Calculated properties

At the r²SCAN+rVV10 shifted to the HSE06 gap level, C16H16N2O3 (P-1) shows a refractive index extrapolated to infinite wavelength of 1.86, a high-frequency dielectric constant of 3.45, a n at 589 nm of 1.95, a Δn (long-wavelength limit) of 0.459, an optical anisotropy Δn (589 nm) of 0.595 and an Abbe's number of 11.